| Compound | Case | Functional | Remark | Result |
|---|---|---|---|---|
| hydroxylated monoclinic HfO2(001), with 7.6 bridging OH per nm² | O atom (in ClMoO2; bonded to Mo, and to Hf of the surface) of the adsorbed product of the step O-H* + MoO2Cl2 → O-MoO2Cl* + HCl, coverage 0.95 per nm² | r2SCAN ΔSCF on r2SCAN+rVV10 geometries | its lab check passed, but had no case like this; the product may have lower forms | binding energy Eb of the oxygen 1s level with respect to the vacuum level of the surface without adsorbates (calibrated to one measured line) 536.05 eV; ΔBE(O 1s) vs. the substrate peak 0.75 eV; initial-state component of the O 1s binding energy shift with respect to the substrate line 1.03 eV; ΔBE_final(O 1s) vs. substrate peak -0.28 eV |
| α-cristobalite SiO2(101) with 4.9 Si-H per nm² | surface O atom (bonded to 2 Si; level with the surface's top heavy atom; one of 4 alike) | r2SCAN ΔSCF on r2SCAN+rVV10 geometries | its lab check passed, but had no case like this | O 1s core-electron binding energy (CEBE) relative to vacuum after calibration to a single measured line 537.81 eV; ΔBE(O 1s) vs. the substrate peak 0.08 eV; initial-state component of the O 1s binding energy shift with respect to the substrate line -0.05 eV; ΔBE_final(O 1s) vs. substrate peak 0.13 eV |
| clean MgO(100) surface | surface O atom (bonded to 4 Mg, and to Zr of the adsorbate; 0.5 Å above the adsorbate-free surface's top heavy atom) beside intact adsorbed ZrCl4, surface coverage 0.71 nm⁻² | HSE06 ΔSCF on r2SCAN+rVV10 geometries | its lab check passed, but had no case like this; a bond of the surface opens | binding energy Eb of the oxygen 1s level with respect to the vacuum level of the surface without adsorbates (calibrated to one measured line) 535.60 eV; ΔBE(O 1s) vs. the substrate peak 1.91 eV |
| clean (0001)-oriented α-Al2O3 surface | surface O atom (bonded to 2 Al, and to C of the adsorbate; 0.2 Å above the adsorbate-free surface's top heavy atom) beside intact adsorbed CF3COOH, surface coverage 0.73 nm⁻² | HSE06 ΔSCF on r2SCAN+rVV10 geometries | its lab check passed, but had no case like this; at best metastable, as a reacted form is lower; a bond of the surface opens | binding energy Eb of the oxygen 1s level with respect to the vacuum level of the surface without adsorbates (calibrated to one measured line) 536.88 eV; ΔBE(O 1s) vs. the substrate peak 1.64 eV |
| clean Ir(111) surface | O atom (bonded to 3 Ir of the surface) of reacted RuO4 (split into O3Ru (on Ir) and O (on Ir)), surface coverage 0.98 nm⁻² | PBEsol ΔSCF on r2SCAN+rVV10 geometries | its lab check passed, but had no case like this; other products may be lower | O 1s BE (vs. EF, one-point calibration to experiment) 530.53 eV |